First-principles data

Calculations on V4TiC5 (R-3m) (at 1.5 GPa) with PET-MAD-S 1.6 (machine-learned potential) yield a cell volume per atom of 9.1 Å^3/atom. With hybrid DFT (HSE06), we obtain for TaRhNi4 (F-43m) (remark: without LO-TO splitting) a highest-frequency Γ mode without LO–TO splitting of 429 cm⁻¹. With hybrid DFT (HSE06), we obtain for Rb2CaHgF6 (No. 225) a computed energy gap of 5.26 eV. Calculations on Hf5TaNbC3 (No. 156) with hybrid DFT (HSE06) yield an electronic density of states near the Fermi level (within about 0.2 eV) of 0.356 states/eV per atom. Calculations on ZrPdHg2 (No. 123) with PET-OMat-S (machine-learned potential) yield a c44 of 38.37 GPa and a ν_H of 0.418. With DFT (PBEsol), we obtain for LuPo (No. 194) a ΔE_f of -0.71 eV/atom. With hybrid DFT (HSE06), we obtain for WS2 (Pa-3) a computed energy gap of 0.00 eV. In the lab, WS2 (2H, P63/mmc) shows a band gap of 1.4 eV (bulk, indirect). With DFT (r2SCAN), we obtain for Cr3Sn (Pm-3n) (on the lattice of Cr3Al) a ⟨d_NN⟩ of 2.343 angstrom and an average Sn-site bond length (12 nearest neighbors) of 2.544 angstrom. Calculations on beta-BaHfP2O8 with MACE-MPA-0+D3(BJ) (machine-learned potential) yield a c44 of 42.22 GPa, a ν_H of 0.262, a polycrystalline P-wave velocity of 5.117 km s⁻¹, a v_t (polycrystal) of 2.906 km s⁻¹ and a Debye temperature Θ_D from the average sound velocity of 387.9 K. Calculations on W6Mo3Cr3C7N5 (P1) (+1% biaxial strain in the (001) plane, other dimensions held) with DFT (PBEsol) yield an electronic density of states near the Fermi level (within about 0.4 eV) of 0.339 states/eV per atom, a strain energy E_s of 5.140 meV per atom and an average of the two in-plane principal stresses (tension taken as positive) of 8.347 GPa. Calculations on NiGeS3 (P-31m) with PBEsol+SOC yield a magnetic moment of 0.11 μB/atom. With DFT (r2SCAN), we obtain for MnSnNi6 (No. 123) a ΔE_f of -0.16 eV/atom. With DFT (r2SCAN), we obtain for CaIr2In9 (No. 191) a density of 8.363 g/cm3, a ⟨d_NN⟩ of 2.843 angstrom, a lattice parameter along the a axis of 8.939 angstrom, a cell length c of 4.183 angstrom and an average Ca-site bond length (20 nearest neighbors) of 4.025 angstrom. With PET-OMAD-S (machine-learned potential), we obtain for WGe2 (No. 180) a ΔE_f of 0.02 eV/atom. With EAM (force field), we obtain for TiPdNi4 (No. 216) a lowest optical-branch frequency at the BZ center (negative for an imaginary mode) of 73.69 cm⁻¹. With hybrid DFT (HSE06), we obtain for MnFeCo20Cu2 (Amm2) a computed energy gap of 0.00 eV. Calculations on Ta7Ru (No. 139) with vdW-DF2 yield a computed energy gap of 0.00 eV. With DFT (PBEsol), we obtain for Ti5Al2C3 MAX phase (+1% strain applied along the [11-20] axis) an electronic density of states near the Fermi level (within about 0.2 eV) of 0.335 states/eV per atom, a strain energy E_s of 1.256 meV per atom and a tension-positive uniaxial stress of 3.122 GPa. Calculations on Cd4Se2STe (No. 121) with DFT (PBEsol) yield a computed minimum direct band gap of 0.553 eV. Calculations on Cr4Fe2AlGa (Pmmn) with DFT (r2SCAN) yield a lattice parameter along the a axis of 2.857 angstrom, a lattice parameter b of 3.892 angstrom, a cell length c of 16.35 angstrom, a density of 7.608 g/cm3, a ⟨d_NN⟩ of 2.416 angstrom and a minimum distance from Ga to its nearest neighbors of 2.414 angstrom. Calculations on RuGe (No. 191) with DFT (PBEsol) yield a cell volume per atom of 16.4 Å^3/atom. Calculations on SiSe2 (No. 72) with SCAN0 yield a computed energy gap of 3.81 eV. In experiments on SiSe2 (phase not stated), the band gap is 2.4 eV. With HSE06+D3(BJ), we obtain for Zr2NbPtS8 (No. 44) a ΔE_f of -1.15 eV/atom. With hybrid DFT (HSE06), we obtain for HfTi3Si2C6 (No. 156) an average electron effective mass of 0.78 m₀.